DD-PBE0 + transition-state theory with r2SCAN prefactors predicts that H interstitial in amorphous Sn-Zn-O (Sn:Zn = 1:1) (mean over samples) (remark: a learned potential made the glass; the activation energy is too high, to judge by measurements on In-Ga-Zn oxides) has an E_a(D) of the defect (q = +1, 100–400 °C) of 1.18 eV.
LAK on r2SCAN geometries predicts that an In atom (bonded to 5 O; 3.83 Å from the defect) at an O vacancy (charge +2; the missing O was bonded to 4 In; nearest metals In at 2.1 Å, In at 2.4 Å, In at 2.6 Å, In at 3.1 Å and In at 3.1 Å) in a-In-Zn-O (cation ratio In:Zn = 5:1) (remark: such values missed their lab check, which had only other elements; a learned potential made the glass; the sign means little, as η is near 1) has a ¹¹⁵In C_Q of -199 MHz.
transition-state theory with Eckart tunneling on PBE0-D3(BJ)//ωB97X-D3(BJ) predicts that the gas-phase protolysis Ti(OH)2F2 + H2O → Ti(OH)3F + HF (remark: the same calculation in ωB97M-V missed its lab check on rates) has a decadic logarithm of the reaction rate constant in cm³ per molecule per second at 100 °C in the high-pressure limit of -19.1, a decadic logarithm of the reaction rate constant in cm³ per molecule per second at 200 °C in the high-pressure limit of -18.1, a decadic logarithm of the reaction rate constant in cm³ per molecule per second at 300 °C in the high-pressure limit of -17.5 and a decadic logarithm of the reaction rate constant in cm³ per molecule per second at 400 °C in the high-pressure limit of -17.0.
rev-vdW-DF2//r2SCAN+rVV10 predicts that the etch step (*O)3SiF + CF3(g) → (*O)2SiF(CF3) + *O• (CF3• breaking the Si-O back bond, from the Si side) on α-cristobalite SiO2(101) with 4.9 F per nm² (1.63 nm² cell) (remark: r2SCAN+rVV10 missed its lab check on barriers; a lower path may exist; semilocal DFT tends to lower or remove radicals' barriers) has an activation energy from the adsorbed state of 2.30 eV, a transition-state energy relative to the separated reactants of 2.15 eV, a reverse barrier of 0.03 eV and an overall energy barrier (largest rise from any state to a later one) of 2.30 eV.
DFT (r2SCAN) gives an O atom (bonded to 2 Ga and 1 Zn; 3.38 Å from the defect) at interstitial H (charge -1; as H on metal; nearest metals Ga at 1.5 Å, Ga at 3.3 Å, Zn at 3.3 Å, Ga at 3.3 Å and Ga at 3.4 Å) in a-Ga-Zn-O (cation ratio Ga:Zn = 2:1) (remark: such values missed their lab check; a learned potential made the glass; usually not the lowest form at this charge; includes a lasting rearrangement of the glass) a ¹⁷O quadrupole coupling constant (C_Q) of 5.63 MHz and a η_Q of 0.42.
ωB97M-V/SMD//B3LYP-D4 predicts that the aqueous cleavage of the Si-O bond of Si(OSiH3)F2-OSiH3 (a cluster model of SiO2) by F⁻ (4 further explicit waters, etchant at 1 mol/L, associative path) (remark: this method missed its lab check) has a Gibbs energy change ΔG for forming the prereaction complex from the separated reactants at 25 °C of 13.3 kJ mol⁻¹, a Gibbs free energy change at 25 °C from the separated reactants to transition state 1 (Si-F bond-forming step) of 13.4 kJ mol⁻¹, a free energy of intermediate 1 (adduct) at 25 °C with respect to the separated reactants of -12.5 kJ mol⁻¹, a Gibbs free energy of TS2 (Si–O bond formation) relative to the separated reactants at 25 °C of 8.4 kJ mol⁻¹, a ΔG of the second intermediate vs. separated reactants (adduct, 25 °C) of -1.5 kJ mol⁻¹ and a ΔG(TS3, 3 H transfers) vs. separated reactants at 25 °C of 37.3 kJ mol⁻¹.
r2SCAN+rVV10 gives one N2 molecule in amorphous CaMgSi2O6 (at one cell's lowest site, centred 2.26 Å from the nearest atom of the undisturbed glass, closest contact N to O 2.43 Å, at rest) (remark: a learned potential made the glass) a rigid-host harmonic ω_max of the guest of 2500 cm-1, a 2nd highest harmonic frequency of the guest (host atoms fixed) of 280 cm-1, a 3rd highest harmonic frequency of the guest (host atoms fixed) of 270 cm-1, a guest harm. vib. freq. (4th highest, glass fixed) of 230 cm-1, a guest harm. vib. freq. (5th highest, glass fixed) of 170 cm-1 and a guest harm. vib. freq. (6th highest, glass fixed) of 150 cm-1.
PBE0-D3(BJ)//ωB97X-D3(BJ) gives the gas-phase reaction PCl2(hmds) + e⁻ → PCl2⁻ + hmds (hmds: bis(trimethylsilyl)amido) (remark: not checked against measurements) a thermochemical threshold at 0 K of 2.07 eV.
r2SCAN+rVV10 gives the reaction Si-O + CH3OH → Si-OCH3 + H-O of one molecule with one Si-O bond in organosilicate glass (SiCOH) with CH2 as a quarter of its bridges (modelled as Si32C16O48H32) (at one 1.63 Å bond picked for a low transition state, with the attacked Si bonded to 4 O, and the leaving O to 2 Si at an angle of 134° to the bond, before the molecule comes) (remark: the glass is a bond-switching model) a Bader atomic charge Q of the attacked silicon centre of 3.27 e and a Bader charge of the leaving oxygen of -1.63 e.
ωB97X-D3(BJ) predicts that the product complex of the gas-phase ligand exchange Ni(tmeda)Cl2 + Al(C2H5)3 → Ni(tmeda)(C2H5)Cl + Al(C2H5)2Cl (triplet; tmeda: tetramethylethylenediamine) has an interatomic distance R(Ni-Cl) for the bond cleaved during the reaction of 2.52 Å, a Mayer bond order of the Ni–Cl bond broken in the reaction of 0.31, an interatomic distance R(Al-C) for the bond cleaved during the reaction of 4.47 Å, a Mayer bond order of the Al–C bond broken in the reaction of 0.00, a Ni–C distance (bond formed in the reaction) of 2.01 Å and a nickel-carbon bond order from Mayer analysis for the bond that the reaction forms of 0.90.
RPBE//r2SCAN+rVV10 predicts that the etch step (*N)2SiF2 + HCl(g) → (*N)SiClF2 + *NH (HCl breaking the Si-N back bond; once the site has reacted with 1 HF) on β-Si3N4(10-10) with surface group densities of 4.5 nm⁻² for NH2 and 4.5 nm⁻² for NH (1.32 nm² cell) (remark: not checked against measurements) has a reaction energy from separated reactants to product of 0.02 eV.
PBEsol on HSE06 geometries predicts that a Fe-on-Y substitution in cubic yttrium sesquioxide (charge +1, spin 2, on the Y site with 6 O at a mean 2.28 Å, about Ci symmetry, nucleus: Y with 6 O at 2.23 to 2.43 Å, 3.47 Å from the atom with the most spin, mean of 2 alike) (remark: hardly checked against measurements for such a metal; the isotropic part lacks core polarization) has a ⁸⁹Y Fermi contact coupling a_iso of -1.40 MHz and an axial component b of the ⁸⁹Y hyperfine tensor (where A∥ = a + 2b) of -0.24 MHz.
RPBE on r2SCAN geometries predicts that the recoil ejection of HfCl from the surface of chlorine-modified monoclinic HfO2(-111) (formerly bare, O substituted by 2 Cl, 3.1 per nm²) (kick along the outward normal to the group HfCl as a whole with ligands that it shared with its neighbours, which has 4 Hf-O, 1 Hf-Cl and 1 Cl-Hf bonds to the surface and whose Hf lies 2.33 Å below the highest atom, 1.31 nm² cell at 0 K) (remark: not checked against measurements) has a ΔE for removal of neutral HfCl to infinity (all atoms frozen) of 17.18 eV.
r2SCAN-D4//ωB97X-D3(BJ) gives the gas-phase dissociative ionization e⁻ + Hf(NMe2)3(OiPr) → Hf(NMe2)2(OiPr) + NMe2⁺ (rearranged) + 2 e⁻ (remark: not checked against measurements) a thermochemical threshold at 0 K of 9.81 eV.
ωB97M-V//ωB97X-D3(BJ) gives the gas-phase silylation Ir(acac)(CO)2 + Si2Cl6 → Ir(SiCl3)(CO)2 + SiCl3OC(CH3)(CHC(CH3)(O)) (acac: acetylacetonate) (remark: not checked against measurements; part of the path wasn't followed, so the barrier may be higher) a 298 K activation enthalpy for the singlet channel measured from the separated-reactant asymptote of 107.3 kJ mol⁻¹.
r2SCAN+rVV10 gives the reaction O-AlMe(OiPr)* + H2O → O-Al(OH)(OiPr)* + CH4 (co-reactant's ligand exchange; following O-H* + AlMe2(OiPr) → O-AlMe(OiPr)* + CH4; the grafted Al is bonded to two O of the surface) on hydroxylated monoclinic ZrO2(-111), with 4.5 bridging OH per nm² (1.33 nm² cell) a calculated thin-slab E_g including surface states prior to reaction of 4.38 eV, a calculated transition-state bandgap of the thin slab with surface states included of 4.41 eV and a calculated gap between the highest occupied and lowest unoccupied levels of the reacted thin slab (surface states included, any gaseous product removed) of 4.43 eV.
DFT-PBEsol gives nickel disilicide (Fm-3m) (fluorite-type structure, in shear on (111) along [11-2], other stresses relaxed) a true shear stress at a shear strain of 1.4% of 0.47 GPa, a true shear stress at a shear strain of 3.5% of 1.20 GPa, a true shear stress at a shear strain of 7% of 2.53 GPa, a true shear stress at a shear strain of 10.5% of 3.95 GPa, a true shear stress at a shear strain of 14% of 5.90 GPa and a true shear stress at a shear strain of 17.5% of 8.59 GPa.
HISS predicts that oxygen-vacancy–chlorine complex near the interface of an amorphous HfO2 film on amorphous Al2O3 (0.1 Å into the amorphous Al2O3 from interface 1) (remark: one site in one model; shallow levels aren't counted; the passivant doesn't stay bonded at the defect; includes a wider rearrangement of the stack; its depth differs with its charge) has a lowest-formation-energy charge state with the Fermi level at the valence band edge of amorphous HfO2 of 3 e and a defect charge state with the Fermi level at the conduction band edge of amorphous HfO2 of 1 e.
DFT (r2SCAN) gives interstitial O diffusion in hafnium diboride (P6/mmm) (remark: not checked against measurements) an E_m (3D diffusion, without ZPE) of 1.05 eV and a zero-point-corrected energy barrier to three-dimensional migration of 1.01 eV.
PBEsol (partly with r2SCAN force constants) + T-matrix and Boltzmann transport predicts that the Zn interstitial in zinc blende gallium(III) antimonide (F-43m) (neutral) (remark: the same calculation in r2SCAN missed its lab check; from a small supercell, whose images affect the defect strongly; the host's gap nearly or wholly closes in this functional) has a concentration of defects at which the phonon thermal conductivity at 300 K falls by 10% of 4.3e+18 per cm³ and a concentration of defects at which the phonon thermal conductivity at 300 K falls by 50% of 9.7e+19 per cm³.
r2SCAN+rVV10 gives tetragonal (P42/nmc) Hf0.5Zr0.5O2 co-doped with 3.12 at.% Al and 3.12 at.% P (cation basis) (stress-free, one quasi-random Hf15Zr15AlPO64 cell) (remark: not checked against measurements; the tetragonal cell is distorted, and is tetragonal only on average) a short lattice constant of the pseudocubic cell of 5.055 Å, an intermediate axis length of the pseudocubic unit cell of 5.056 Å and a longest pseudocubic lattice parameter of 5.191 Å.
r2SCAN with HSE06 band edges + a polaron self-interaction correction predicts that a La-on-Sn substitution in ordered inverse spinel dizinc stannate (P4_122) (in the growth that favours it most, with chemical potentials relative to the elements of -8.19 eV for La and -3.41 eV for Sn) (remark: not checked against measurements) has a formation energy at the VBM for charge state 0 of 4.11 eV.
collision-limit rate theory on ωB97M-V//ωB97X-D3(BJ) predicts that the gas-phase protolysis MoO(NH2)Cl3 + NH3 → MoO(NH2)2Cl2 + HCl (remark: this method missed its lab check on rates; no saddle was found, and the real rate may be far lower; a second search found a slower path, over a saddle) has a log10 of an upper bound on the fraction of collisions that lead to reaction at 100 °C in the high-pressure limit of -2.9, a log10 of an upper bound on the fraction of collisions that lead to reaction at 200 °C in the high-pressure limit of -2.5, a log10 of an upper bound on the fraction of collisions that lead to reaction at 300 °C in the high-pressure limit of -2.2 and a log10 of an upper bound on the fraction of collisions that lead to reaction at 400 °C in the high-pressure limit of -2.0.
CCSD(T)//ωB97X-D3(BJ) gives the gas-phase dissociation NbCl5(NH3) → NbCl4(NH3) + Cl (remark: not checked against measurements) a D_0 of 2.98 eV.
HSE06//r2SCAN+rVV10 predicts that the removal of one surface atom as GeHCl2(g) on H-terminated Ge(110) (one H per top Ge atom) with 4.4 HCl per nm² adsorbed (1.36 nm² cell) (remark: not checked against measurements; a rebuilt layer, which a real surface needn't reach; an upper bound) has an energy cost of removal at the easiest site found, with any ligands abstracted from the surface of 2.39 eV.
r2SCAN-D4/SMD//B3LYP-D4 gives the aqueous-phase reaction of HF, aided by H3O⁺, with the silicon nitride model compound SiF3-NHSiF3 to break the Si–N bond (3 further explicit waters, etchant at 1 mol/L, its parts already together, associative path) (remark: this method missed its lab check; rough, as its top isn't a saddle; ωB97M-V's Si-N barriers are far below those from measured etch rates) an overall free-energy barrier ΔG‡ (25 °C, largest climb from the reactants or any earlier minimum) of 29.3 kJ mol⁻¹ and a log10 of the Eyring rate constant per bond (s⁻¹) at 25 °C and 1 M preassociated etchant of 7.7.
DFT (r2SCAN) gives a free-standing 0.47 nm diameter [100] nanowire of Ru2Al3 (I4/mmm) (4 atoms per repeat, as Al2Ru2) (remark: magnetic here, unlike the bulk, perhaps spuriously; functionals differ widely on its moments; another spin state competes) a largest atomic moment, m_max of 0.74 Bohr magnetons, a lowest signed atom-resolved magnetic moment (positive along the largest moment) of -0.02 Bohr magnetons and a summed site magnetic moments Σm_i per 4-atom cell of 1.44 Bohr magnetons.
r2SCAN+rVV10 gives a tetragonal P4mm PbZr0.5Ti0.5O3(001) slab between two TiN(001) contacts held at the same potential (17 cation planes thick, ending in (Zr,Ti)O2, ordered alloy, rock-salt TiN strained to fit the film, abrupt single-domain model) (remark: not checked against measurements) an average out-of-plane polar cation–anion displacement in the bulk of 0.42 Å.
B3LYP-D4/C-PCM predicts that the first transition state in the aqueous cleavage of the Si-O bond of Si(OH)3-OCH3 (a cluster model of deposited SiO2) by water (helped by H3PO4) (3 further explicit waters, etchant at 1 mol/L, associative path; at this point: Si-O forms and H transfer) has a silicon–oxygen separation along the bond to the leaving group of 1.773 Å, an imag. freq. (abs. value) of 412 cm-1, an internuclear distance of the nascent Si–O bond of 2.109 Å and an angle between the incoming and leaving groups at the reaction center of 179 deg.
DFT (r2SCAN) predicts that an added N atom (bonded to 1 N at 1.40 Å and 3 Ti at 2.04 to 2.16 Å; in the electrode's outer plane) at interstitial N (in the electrode's outer plane) in a stack of O-enriched TiN(001)/monoclinic HfO2(010)/TiN(001) heterostructure (O excess of 7.5 nm⁻²) (remark: one small model of the interface; includes a wider rearrangement of the stack) has a ground-state Bader charge of N of -0.97 e.
HSE06+D3(BJ) gives an interstitial H defect in the near-interface region of an amorphous HfO2/monolayer WS2 stack (4.3 Å into the amorphous HfO2 from interface 1, bonded to 1 Hf + 1 O at charge +1, bonded to 2 Hf at charge -1) (remark: one site in one model; its depth differs with its charge; this method missed its lab check) an effective correlation energy U_eff at charge state 0 of -4.02 eV.
DFT (r2SCAN) gives a Mg–Sr defect pair (Mg_Al–Sr_La) in rhombohedral lanthanum aluminium oxide (R-3c) (in its lowest form at each charge) (remark: rough, as the host's stress is far from linear; not checked against measurements) a lowest principal value of the force dipole tensor at defect charge q = 0 (positive when it dilates the crystal) of 6.3 eV, an intermediate principal elastic dipole component, charge 0 (sign convention: positive = expansive) of 17.8 eV and a largest eigenvalue of the defect force-dipole tensor at charge 0 (positive when the defect expands the lattice) of 19.8 eV.